r²SCAN predicts that Ir3As2P4 (space group P21/c) has a magnetic moment of 0.00 μB per atom.

r2SCAN+U predicts that CoPtRh₂O₆ (space group R3) (remark: the magnetic order is undecided) has a magnetic moment of 0.00 μB per atom.